DFT results

Within hybrid DFT (HSE06), YScZnIn (space group F-43m) is found to have a theoretical band gap of 0.00 eV.
The (10-10) surface of Ca2Mg3Zn (space group P63/mmc) (15.9 Å film) was studied in OFR2, where its theoretical band gap equals 0.00 eV.